DFT results

Task: estimate the GGA-PBEsol result for orthorhombic Mg2Y3Au3In (space group Amm2, #38).
Answer: formation energy -0.75 eV per atom